Calculated properties

Compound; Space group; Case; Theory; Average isomer shift relative to InSb [mm/s]
V3CaSb4; Fmmm, No. 69; 121Sb Mössbauer resonance; r2SCAN; 0.27
CuTmSb2; P4/nmm, No. 129; 121Sb Mössbauer resonance; r2SCAN; 0.19
AuAgBa2Sb2; P-6m2, No. 187; 121Sb Mössbauer resonance; r2SCAN+rVV10; 1.20
Ba2Sb2S5; Ima2, No. 46; 121Sb Mössbauer resonance; r2SCAN+rVV10; -4.52
SbF4; P21/c, No. 14; 121Sb Mössbauer resonance; r2SCAN+rVV10; 0.53
BaLiSbSe3; Pbam, No. 55; 121Sb Mössbauer resonance; r2SCAN+rVV10; -3.36
Sb2Se; C2/m, No. 12; 121Sb Mössbauer resonance; r2SCAN+rVV10; -3.48
Ca5Sb3F; I4/mcm, No. 140; 121Sb Mössbauer resonance; r2SCAN+rVV10; 1.51
CrAl2Li2SbO8; Cm, No. 8; 121Sb Mössbauer resonance; r2SCAN; 7.70
AgCu3Ba2Sb4; P-4m2, No. 115; 121Sb Mössbauer resonance; r2SCAN+rVV10; 0.13
Sc6Sb5As; C2/m, No. 12; 121Sb Mössbauer resonance; r2SCAN; 1.26
Sr4Sb2O; P21/m, No. 11; 121Sb Mössbauer resonance; r2SCAN+rVV10; 1.30
Pt3MnLa2Sb4; P-4m2, No. 115; 121Sb Mössbauer resonance; r2SCAN; 0.97
Co2FeScSb2; Pmn21, No. 31; 121Sb Mössbauer resonance; r2SCAN; 2.35
YbSb2S4; Pnma, No. 62; 121Sb Mössbauer resonance; r2SCAN; -5.43
SnZr2Sb3; P-4m2, No. 115; 121Sb Mössbauer resonance; r2SCAN; 0.39
Cu3V2Sb4; P63/mmc, No. 194; 121Sb Mössbauer resonance; r2SCAN; 0.21
Pr2Mn3Sb4S12; P-1; 121Sb Mössbauer spectrum; r2SCAN; -6.44
orthorhombic lead antimonate; Ima2, No. 46; 121Sb Mössbauer resonance; r2SCAN; 7.94
GaPt4La2Sb3; P-4m2, No. 115; 121Sb Mössbauer resonance; r2SCAN; 2.01
CrNb2Ti8Sb5; I422, No. 97; 121Sb Mössbauer resonance; r2SCAN; 2.32
Rh3Nb2MgSb3; Cc, No. 9; 121Sb Mössbauer resonance; r2SCAN; 2.47
CaSb4O4(SO4)2(OH)2·2H2O; C2/c, No. 15; 121Sb Mössbauer resonance; r2SCAN+rVV10; -5.53
Ru2VTaSb2; Pm, No. 6; 121Sb Mössbauer resonance; r2SCAN; 2.94